Simulation summary

Calculations on the (131) surface of RhLaGe2 (space group Cmcm) with DFT-r2SCAN (remark: on (131), next to Rh) yield a H2 dissociation barrier relative to the adsorbed molecule at the r2SCAN level of 0.12 eV and a r2SCAN transition-state energy for H2 dissociation of -0.02 eV.

With DFT-r2SCAN, we obtain for the (0001) surface of Hg2Ir3Sc4 (space group R-3m) (remark: on (0001), nearest to Ir and Sc) a H2 dissociation barrier relative to the adsorbed molecule at the r2SCAN level of 0.50 eV, a r2SCAN activation energy for H2 dissociation from the gas phase of 0.34 eV and a r2SCAN transition-state energy for H2 dissociation of 0.34 eV.

With DFT-r2SCAN, we obtain for the (0001) surface of Ni3GeBi (space group P-6m2) (remark: on the Ni side of (0001), next to Ni) a H2 dissociation barrier relative to the adsorbed molecule at the r2SCAN level of 0.54 eV, a r2SCAN transition-state energy for H2 dissociation of -0.02 eV and a r2SCAN dissociative adsorption energy of H2 (adjacent fragments) of -0.10 eV.

With DFT-r2SCAN, we obtain for the (001) surface of ZrCa2O4 (space group Pbca) (remark: on (001), nearest to O) a H2 dissociation barrier relative to the adsorbed molecule at the r2SCAN level of 0.18 eV, a r2SCAN activation energy for H2 dissociation from the gas phase of 0.03 eV and a r2SCAN transition-state energy for H2 dissociation of 0.03 eV.

With DFT-r2SCAN, we obtain for the (01-18) surface of Al3ZnCu2PdRh (space group R3m) (remark: on the second side of (01−18), next to Rh) a H2 dissociation barrier relative to the adsorbed molecule at the r2SCAN level of 0.02 eV, a r2SCAN transition-state energy for H2 dissociation of -0.29 eV and a r2SCAN dissociative adsorption energy of H2 (adjacent fragments) of -0.49 eV.

With DFT-r2SCAN, we obtain for the (001) surface of Pt4Mn (space group C2/m) (remark: on (001), next to Pt) a H2 dissociation barrier relative to the adsorbed molecule at the r2SCAN level of 0.00 eV, a r2SCAN transition-state energy for H2 dissociation of -0.11 eV and a r2SCAN dissociative adsorption energy of H2 (adjacent fragments) of -0.75 eV.

With DFT-r2SCAN, we obtain for the (116) surface of Ga22ZnZrAs24 (space group I-4m2) (remark: on the ZrZnGa10As12 side of (116), next to As and Zr) a H2 dissociation barrier relative to the adsorbed molecule at the r2SCAN level of 0.24 eV and a r2SCAN transition-state energy for H2 dissociation of -0.11 eV.

Calculations on the (10-11) surface of Rh12GaSb11Se12 (space group P3) with DFT-r2SCAN (remark: on the GaSb2Se3 side of (10−11), next to Rh) yield a H2 dissociation barrier relative to the adsorbed molecule at the r2SCAN level of 0.02 eV, a r2SCAN transition-state energy for H2 dissociation of -0.73 eV and a r2SCAN dissociative adsorption energy of H2 (adjacent fragments) of -0.84 eV.

With DFT-r2SCAN, we obtain for the (210) surface of MgNiAs (space group Pnma) (remark: on (210), next to Ni) a H2 dissociation barrier relative to the adsorbed molecule at the r2SCAN level of 0.04 eV, a r2SCAN transition-state energy for H2 dissociation of -0.10 eV and a r2SCAN dissociative adsorption energy of H2 (adjacent fragments) of -0.26 eV.

With DFT-r2SCAN, we obtain for the (010) surface of Cd2MgSe3 (space group Imm2) (remark: on (010), next to Cd and Se) a H2 dissociation barrier relative to the adsorbed molecule at the r2SCAN level of 1.28 eV, a r2SCAN activation energy for H2 dissociation from the gas phase of 1.22 eV, a r2SCAN dissociative adsorption energy of H2 (adjacent fragments) of 1.05 eV and a r2SCAN transition-state energy for H2 dissociation of 1.22 eV.

With DFT-r2SCAN, we obtain for the (102) surface of SnIn2CdAs4 (space group I-42m) (remark: on (102), next to As and In) a H2 dissociation barrier relative to the adsorbed molecule at the r2SCAN level of 0.81 eV, a r2SCAN activation energy for H2 dissociation from the gas phase of 0.76 eV, a r2SCAN dissociative adsorption energy of H2 (adjacent fragments) of -0.07 eV and a r2SCAN transition-state energy for H2 dissociation of 0.76 eV.

With DFT-r2SCAN, we obtain for the (001) surface of ZnCu16NiGe6 (space group Pm) (remark: on the NiCuZnGe3 side of (001), next to Ni) a H2 dissociation barrier relative to the adsorbed molecule at the r2SCAN level of 0.27 eV and a r2SCAN transition-state energy for H2 dissociation of -0.05 eV.

Calculations on the (011) surface of Pd3As (space group Pnma) with DFT-r2SCAN (remark: on (011), next to Pd) yield a H2 dissociation barrier relative to the adsorbed molecule at the r2SCAN level of 0.16 eV, a r2SCAN dissociative adsorption energy of H2 (adjacent fragments) of -0.52 eV and a r2SCAN transition-state energy for H2 dissociation of -0.06 eV.

With DFT-r2SCAN, we obtain for the (110) surface of Sc4SeS4 (space group C2221) (remark: on (110), next to Sc) a H2 dissociation barrier relative to the adsorbed molecule at the r2SCAN level of 0.51 eV, a r2SCAN activation energy for H2 dissociation from the gas phase of 0.27 eV, a r2SCAN dissociative adsorption energy of H2 (adjacent fragments) of 0.19 eV and a r2SCAN transition-state energy for H2 dissociation of 0.27 eV.

With DFT-r2SCAN, we obtain for the (10-11) surface of Rh12InSb10Se13 (space group P3) (remark: on the InSbSe4 side of (10−11), next to Rh) a H2 dissociation barrier relative to the adsorbed molecule at the r2SCAN level of 0.02 eV and a r2SCAN transition-state energy for H2 dissociation of -0.59 eV.

With DFT-r2SCAN, we obtain for the (011) surface of PdPbO2 (space group Imma) (remark: on the PdO side of (011), next to O and Pd) a H2 dissociation barrier relative to the adsorbed molecule at the r2SCAN level of 0.38 eV and a r2SCAN dissociative adsorption energy of H2 (adjacent fragments) of -1.54 eV.

Calculations on the (111) surface of Mg3Pd20Si6 (space group F-43m) with DFT-r2SCAN (remark: on the MgPd6 side of (111), next to Pd) yield a H2 dissociation barrier relative to the adsorbed molecule at the r2SCAN level of 0.19 eV, a r2SCAN dissociative adsorption energy of H2 (adjacent fragments) of -0.79 eV and a r2SCAN transition-state energy for H2 dissociation of -0.18 eV.

Calculations on the (010) surface of Ba4P2S (space group Cc) with DFT-r2SCAN (remark: on (010), next to Ba and P) yield a H2 dissociation barrier relative to the adsorbed molecule at the r2SCAN level of 0.23 eV, a r2SCAN activation energy for H2 dissociation from the gas phase of 0.13 eV, a r2SCAN dissociative adsorption energy of H2 (adjacent fragments) of -0.25 eV and a r2SCAN transition-state energy for H2 dissociation of 0.13 eV.

With DFT-r2SCAN, we obtain for the (110) surface of Ga4CuCo3 (space group Im-3m) (remark: on the CoGa side of (110), next to Co) a H2 dissociation barrier relative to the adsorbed molecule at the r2SCAN level of 0.13 eV, a r2SCAN transition-state energy for H2 dissociation of -0.18 eV and a r2SCAN dissociative adsorption energy of H2 (adjacent fragments) of -0.37 eV.

With DFT-r2SCAN, we obtain for the (100) surface of Sc3TiAs4 (space group Cmmm) (remark: on the ScTiAs2 side of (100), next to As and Ti) a H2 dissociation barrier relative to the adsorbed molecule at the r2SCAN level of 1.49 eV, a r2SCAN activation energy for H2 dissociation from the gas phase of 1.31 eV, a r2SCAN dissociative adsorption energy of H2 (adjacent fragments) of 1.17 eV and a r2SCAN transition-state energy for H2 dissociation of 1.31 eV.

Calculations on the (012) surface of InCuSeS (space group I212121) with DFT-r2SCAN (remark: on (012), nearest to In and Se) yield a H2 dissociation barrier relative to the adsorbed molecule at the r2SCAN level of 0.53 eV, a r2SCAN activation energy for H2 dissociation from the gas phase of 0.47 eV, a r2SCAN dissociative adsorption energy of H2 (adjacent fragments) of 0.01 eV and a r2SCAN transition-state energy for H2 dissociation of 0.47 eV.

With DFT-r2SCAN, we obtain for the (001) surface of Rh7PdZn6Te (space group P4mm) (remark: on the Pd side of (001), next to Pd) a H2 dissociation barrier relative to the adsorbed molecule at the r2SCAN level of 0.28 eV, a r2SCAN transition-state energy for H2 dissociation of -0.25 eV and a r2SCAN dissociative adsorption energy of H2 (adjacent fragments) of -0.63 eV.

With DFT-r2SCAN, we obtain for the (001) surface of ordered Pd2In0.5Al0.5 (space group P21/m) (remark: on (001), next to Pd) a H2 dissociation barrier relative to the adsorbed molecule at the r2SCAN level of 0.31 eV, a r2SCAN activation energy for H2 dissociation from the gas phase of 0.18 eV, a r2SCAN dissociative adsorption energy of H2 (adjacent fragments) of -0.92 eV and a r2SCAN transition-state energy for H2 dissociation of 0.18 eV.

Calculations on the (101) surface of ordered RhCd0.125Zn0.875Sb (space group Immm) with DFT-r2SCAN (remark: on the Rh side of (101), next to Rh) yield a H2 dissociation barrier relative to the adsorbed molecule at the r2SCAN level of 0.13 eV, a r2SCAN dissociative adsorption energy of H2 (adjacent fragments) of -0.40 eV and a r2SCAN transition-state energy for H2 dissociation of -0.39 eV.